First-principles data

1. Pb2TiSnO6 (space group P4mm): HSE06 net moment 0.0 μB per atom
2. PtRuF6 (space group R-3): r2SCAN+rVV10 volume 13 Å³ per atom